Within DFT (r2SCAN), the complex formed by aluminum-site silicon and an oxygen self-interstitial (Si_Al–O_i) in sapphire (Al2O3) (charge -1, atom: Al with 7 O at 1.82 to 2.36 Å, 2.0 Å from the defect) is found to have a ground-state partial charge on aluminum from Bader analysis of 2.51 e and a change in Al Bader charge relative to the perfect crystal of 0.00 e.
An Al atom (in C2H7AlN; bonded to N and C, and to 2 N of the surface) of the adsorbed product of the step N-AlEt2* + NH3 → N-AlEt(NH2)* + C2H6 (earlier: AlEt3 monomer binds at N-H and loses Et as C2H6) on AlN(10-10), with one NH2 on each top Al and one H on each top N (coverage 1.08 per nm²) was studied in r2SCAN on r2SCAN+rVV10 geometries (remark: the product may have lower forms), where its Bader effective charge of aluminum in the ground state equals 2.37 e, its Bader charge of Al with the core hole (hole charge included) equals 2.58 e and its Bader electrons gained by the adsorbate upon core-hole creation (overestimates the charge transfer) equals 0.38.
A surface Al atom (bonded to 6 Ni and 4 Al, and to I of the adsorbate; 0.1 Å below the adsorbate-free surface's top heavy atom) beside reacted HI (split into I (on Al and Ni) and H (on Ni)) on pristine NiAl(110) (coverage 1.08 per nm²) was studied in r2SCAN on r2SCAN+rVV10 geometries (remark: other products may be lower), where its Bader effective charge of aluminum in the ground state equals 1.77 e and its Bader charge of Al with the core hole (hole charge included) equals 0.19 e.
An Al atom (bonded to C and 2 Cl, and to O of the surface) of intact adsorbed AlMeCl2 on (101) surface of α-cristobalite SiO2 with a single-silanol density of 4.9 nm⁻² (coverage 0.61 per nm²) was studied in r2SCAN on r2SCAN+rVV10 geometries, where its Bader effective charge of aluminum in the ground state equals 2.36 e, its Bader charge of Al with the core hole (hole charge included) equals 2.54 e and its Bader electrons gained by the adsorbate upon core-hole creation (overestimates the charge transfer) equals 0.13.
A surface Al atom (bonded to 6 Ru and 2 Al, and to F of the adsorbate; level with the adsorbate-free surface's top heavy atom; one of 2 alike) beside reacted NF3 (split into N (on Al and Ru) and 3 × F (on Al and Ru)) on pristine RuAl(110) (coverage 1.00 per nm²) was studied in r2SCAN on r2SCAN+rVV10 geometries (remark: other products may be lower), where its Bader effective charge of aluminum in the ground state equals 2.03 e and its Bader charge of Al with the core hole (hole charge included) equals 0.89 e.
Within DFT (r2SCAN), Al_i migration in HfN in No. 225 is found to have a Bader charge on Al at the saddle point of 1.78 e, an Al magnetic moment at the saddle point of 0.0 μ_B, a saddle-point relaxation volume of 22.3 Å3, a d_min(Al-N) at the TS of 1.82 Å and a d_min(Al-Hf) at the TS of 2.24 Å.
A surface Al atom (bonded to 9 Al, and to C of the adsorbate; level with the adsorbate-free surface's top heavy atom) beside the adsorbed product of the step Ru(dmbd)(CO)3 → Ru(dmbd)(CO)2* + CO* (dmbd = 2,3-dimethylbutadiene) on bare Al(111) (coverage 0.91 per nm²) was studied in r2SCAN on r2SCAN+rVV10 geometries (remark: the product may have lower forms), where its Bader effective charge of aluminum in the ground state equals 0.63 e and its Bader charge of Al with the core hole (hole charge included) equals -0.70 e.